Compound & Case & Theory & Remark & Result \\
\hline
CH$_{2}$CHCC* → CHCHCC* + H* on the Mo/N-terminated β-Mo$_{2}$N(001) surface & - & harmonic transition-state theory on rev-vdW-DF2 & this method missed its lab check on barriers & log10(k$_{rev}$/s⁻¹) at 300 °C, per site at unit coverages 8.0 \\
the reaction cyclo[CCCHCHCH]* → CCHCHCHC* on Al/Ni-terminated NiAl(110) & - & harmonic transition-state theory on r²SCAN+rVV10//rev-vdW-DF2 & the same calculation in rev-vdW-DF2 missed its lab check on barriers & log10(k$_{1}$/s⁻¹), forward step, T = 200 °C 5.3; log10(k$_{1}$/s⁻¹), forward step, T = 300 °C 6.7; log10(k$_{1}$/s⁻¹), forward step, T = 400 °C 7.6; log10 of the reverse rate coefficient in s⁻¹ at 300 °C 4.9 \\
an isolated pair of neutral Ti and Rh atoms & lowest electronic state found, spin-unrestricted & scalar-relativistic r²SCAN & - & S² expectation value at an internuclear distance of 1.2 Å 0.79; S² expectation value at an internuclear distance of 1.3 Å 0.76; S² expectation value at an internuclear distance of 1.4 Å 0.76; S² expectation value at an internuclear distance of 1.5 Å 0.76; S² expectation value at an internuclear distance of 1.6 Å 0.88; S² expectation value at an internuclear distance of 1.8 Å 0.84 \\
gas-phase dissociative ionization e⁻ + AlMe3(OH2) → AlMe3⁺ + H2O + 2 e⁻ & - & r²SCAN-D4//ωB97X-D3(BJ) & not checked against measurements & 0 K thermochemical threshold energy 9.35 eV \\